DFT results

PET-OMat-S+D3(BJ) (machine-learned potential) run on zinc-blende AlP (space group F-43m) finished: isotropic shear modulus μ (Hill approximation) = 47.66 GPa, polycrystalline Young's modulus (Hill) = 121.1 GPa, elastic stiffness coefficient c11 = 130.4 GPa, elastic stiffness coefficient c12 = 66.63 GPa, elastic stiffness coefficient c44 = 62.42 GPa, Poisson's ratio from the Hill-averaged bulk and shear moduli = 0.270
PET-OMat-S (machine-learned potential) run on monoclinic GaAlNSb (space group Pm) finished: isotropic shear modulus μ (Hill approximation) = 30.74 GPa, polycrystalline Young's modulus (Hill) = 81.63 GPa, Poisson's ratio from the Hill-averaged bulk and shear moduli = 0.328, polycrystalline longitudinal elastic wave velocity v_l = 4.815 km/s, transverse sound velocity v_t of the polycrystalline aggregate = 2.438 km/s, θ_D^el = 306.8 K
PBE run on orthorhombic InGaAsSb (space group Pmm2) finished: isotropic shear modulus μ (Hill approximation) = 26.12 GPa, polycrystalline Young's modulus (Hill) = 65.89 GPa
PET-OMAD-S (machine-learned potential) run on orthorhombic ordered Hf₀.₂₅Ti₀.₇₅Si₂ (space group Pmm2) finished: isotropic shear modulus μ (Hill approximation) = 97.56 GPa, polycrystalline Young's modulus (Hill) = 235.1 GPa, Poisson's ratio from the Hill-averaged bulk and shear moduli = 0.205, polycrystalline longitudinal elastic wave velocity v_l = 7.075 km/s, transverse sound velocity v_t of the polycrystalline aggregate = 4.311 km/s, θ_D^el = 582.5 K
SevenNet-l3i5 (machine-learned potential) run on tetragonal Ba₃ZrSn₂O₉ (space group P4/mmm) finished: isotropic shear modulus μ (Hill approximation) = 89.59 GPa, polycrystalline Young's modulus (Hill) = 222.4 GPa, Poisson's ratio from the Hill-averaged bulk and shear moduli = 0.241, polycrystalline longitudinal elastic wave velocity v_l = 6.327 km/s, transverse sound velocity v_t of the polycrystalline aggregate = 3.696 km/s, θ_D^el = 495.6 K
SevenNet-0 (machine-learned potential) run on Mg3S2Te (space group P3m1) finished: isotropic shear modulus μ (Hill approximation) = 16.61 GPa, polycrystalline Young's modulus (Hill) = 44.12 GPa, elastic stiffness coefficient c11 = 70.42 GPa, elastic stiffness coefficient c12 = 33.11 GPa, elastic stiffness coefficient c13 = 26.48 GPa, elastic stiffness coefficient c33 = 72.11 GPa
MACE-MPA-0 (machine-learned potential) run on B20 NiSi (space group P213) finished: isotropic shear modulus μ (Hill approximation) = 65.33 GPa, polycrystalline Young's modulus (Hill) = 175.7 GPa, elastic stiffness coefficient c11 = 271.3 GPa, elastic stiffness coefficient c12 = 146.8 GPa, elastic stiffness coefficient c44 = 67.46 GPa, Poisson's ratio from the Hill-averaged bulk and shear moduli = 0.344; vs observed: NiSi (Pnma): Young's modulus = 132 GPa (average in polycrystalline thin film)
PET-OMat-S (machine-learned potential) run on FeCoPtNi (space group Pmmm) finished: isotropic shear modulus μ (Hill approximation) = 96.23 GPa, polycrystalline Young's modulus (Hill) = 244.7 GPa, Poisson's ratio from the Hill-averaged bulk and shear moduli = 0.271, polycrystalline longitudinal elastic wave velocity v_l = 4.983 km/s, transverse sound velocity v_t of the polycrystalline aggregate = 2.792 km/s, θ_D^el = 399.8 K